amorphous Ga-Zn oxide (Ga:Zn = 2:1), Zn atom (bonded to 4 O at 1.86 to 2.17 Å), defect-free, quenched sample 5
functional: DFT (r2SCAN)
remark: such values missed their lab check; a learned potential made the glass
QCC C_Q for Zn-67: 35.5 MHz
electric-field-gradient (EFG) asymmetry η: 0.57

SiH3 on clean monoclinic HfO2(-111), coverage 0.76 per nm², intact
functional: HSE06-D3//r2SCAN+rVV10
remark: not checked against measurements
adsorbate binding energy Eb (more negative = stronger binding): -1.63 eV

α-cristobalite SiO2(101) with 4.9 single silanols per nm², band of the antisymmetric Si-O stretch of O bonded to two Si (one mode per cell) at the reacting site after the step O-SiMe3* + Si2Cl6 → O-Si(SiCl3)Cl2* + SiMe3Cl (earlier: SiMe3(NMe2) binds at O-H and loses NMe2 as HNMe2; SiCl3 = trichlorosilyl), 1.6 nm² cell
functional: r2SCAN+rVV10
remark: not checked against measurements; the product may have lower forms
surface-normal component of the infrared intensity per cell: 380 km/mol

surface reaction Al(CH3CH(CH2)CH3)F(ads) → AlF(ads) + CH3CH(CH2)CH3(ads) on RuAl(110) with Al/Ru termination
functional: RPBE//rev-vdW-DF2
remark: this method puts whole depositions too far uphill
ΔrE for separately adsorbed species: -0.26 eV

Mo [Im-3m], (100) cleavage with La replacing Mo atoms at the fracture plane, 2.52 La per nm² or 1 per 4 primitive cells of the plane, neutral cell, cut between atomic planes 1.58 Å apart
functional: RPBE on rescaled r2SCAN geometries
remark: the same calculation in r2SCAN missed its lab check; may be of another magnetic state
segregation energy per La atom from the bulk to the relaxed fracture surface (negative for an embrittler): -4.96 eV
change in relaxed work of separation ΔW_sep/W_sep,0 relative to the pure crystal: -33.1 %

beta-Si3N4, substitutional germanium on the silicon site neighboring substitutional phosphorus on the silicon site, charge 0, spin 1/2, about C1 symmetry, nucleus: N with 1 P at 1.57 Å, 1 Si at 1.72 Å and 1 Ge at 2.02 Å, 2.02 Å from the atom with the most spin
functional: hybrid DFT (HSE06)
remark: this charge is never the stable one
¹⁴N Fermi contact hyperfine constant: 118 MHz
dipolar hyperfine coupling T of ¹⁴N (A∥ = A_iso + 2T): 5.24 MHz
quadrupolar coupling constant CQ for nitrogen-14: -2.42 MHz
EFG asymmetry (Vxx − Vyy)/Vzz: 0.68
Voronoi spin population of the atom: 0.153 electrons
s-orbital spin population in the atom's PAW sphere: 0.037 electrons

gas-phase adduct of Hf(NH2)2Cl2 with NH3 preceding protonolysis to Hf(NH2)3Cl and HCl, singlet
functional: ωB97M-V//ωB97X-D3(BJ)
remark: not checked against measurements
relative enthalpy at 298 K (vs. separated reactants): -83.7 kJ/mol

the gas-phase oxidative addition Ir(Me-amd)(CO)2 + H2O → IrH(Me-amd)(OH)(CO)2, Me-amd: N,N'-dimethylacetamidinate
functional: PW6B95-D3(BJ)//ωB97X-D3(BJ)
remark: the same calculation in ωB97M-V missed its lab check on transition metals' reaction enthalpies
heat of reaction ΔH at 298 K: 33.3 kJ/mol